Computed values

Crystal & System & Method & Remark & Result \\
\hline
N on O's site in a stack of amorphous ZrO2 between TiN(001) electrodes & 2.1 Å from the electrode's outer plane at interface 1, at a site bonded to 1 Ti + 3 Zr, 8.6×10¹³ per cm² & GGA-PBEsol & one site in one model; includes another atom's leaving its site; includes a wider rearrangement of the stack; not checked against measurements & E_f at the electrode's EF (N2 and O2 molecule references) 1.69 eV \\
N site occupied by O in a stack of amorphous HfO2 between two TiN(001) contacts & interface 1, electrode-side interfacial plane, coordination 5 Ti, 8.6×10^13 cm^-2 & LAK & one site in one model; not checked against measurements & E_f at the electrode's EF (O2 and N2 molecule references) -2.39 eV \\
substitutional N_O in a TiN(111)/o-Hf0.5Zr0.5O2/TiN(111) stack & 1.1 Å from the outermost electrode layer at interface 1, site with 3 Ti + 1 Zr nearest neighbours, areal density 6.3×10¹³ cm⁻² & LAK & one site in one model; far spins add noise; not checked against measurements & E_f at the electrode's EF (N2 and O2 molecule references) 2.38 eV \\
an O vacancy in a stack of amorphous HfO2 between TaN(001) electrodes & 3.7 Å from the electrode's outer plane at interface 2, in the amorphous HfO2, at a site bonded to 3 Hf, 8.0×10¹³ per cm² & r²SCAN & one site in one model; not checked against measurements & formation energy at the metal gate Fermi level, chemical potential from O2 molecules 6.29 eV; scavenging energy for moving this site's O to an interstitial site inside the electrode (negative = favourable) 5.26 eV; scavenging energy for moving this site's O into an existing N vacancy in the electrode (negative = favourable) 4.37 eV; energy to move O from this site to the nearer interface (negative if favorable) 2.08 eV \\
La_Hf in a-HfO2 between platinum electrodes with (111) surfaces & interface 1, 2.6 Å from the electrode's outer plane, site bound to 6 O, 9.9×10¹³ /cm² & LAK & one site in one model; includes another atom's leaving its site; includes a wider rearrangement of the stack; run without spin; not checked against measurements & energy to form the defect with electrons exchanged at the electrode Fermi level and atoms with dhcp lanthanum and hcp hafnium 2.01 eV \\
extra O atom at an interstitial site in an Mo(110)/a-Al2O3/Mo(110) sandwich & at interface 1, 3.8 Å from the electrode's outer plane, in amorphous Al2O3, 8.9×10¹³ per cm² & r²SCAN & one site in one model; includes another atom's leaving its site; includes a wider rearrangement of the stack; only one void was searched; not checked against measurements & formation energy at the metal gate Fermi level, chemical potential from O2 molecules -2.82 eV \\
C replacing O in the W(110) / a-Al2O3 / W(110) stack with 6.2 O atoms per nm² in excess & 1.2 Å from the outermost electrode layer at interface 1, site with 1 Al + 3 W nearest neighbours, areal density 8.8×10¹³ cm⁻² & GGA-PBEsol & one site in one model; not checked against measurements & ΔE_form (Fermi level of the electrode, bulk graphite and O2 molecule references) 4.19 eV \\
Cl on O's site in a stack of amorphous HfO2 and amorphous SiO2 between TiN(001) electrodes with 1.7 more O per nm² & 2.4 Å from the electrode's outermost atomic layer at interface 1 with the amorphous HfO2, bonded to 2 Hf plus 1 Ti, 8.6×10¹³ cm⁻² & r²SCAN & one site in one model; includes a wider rearrangement of the stack; not checked against measurements & E_f at the electrode's EF (Cl2 and O2 molecule references) 4.67 eV \\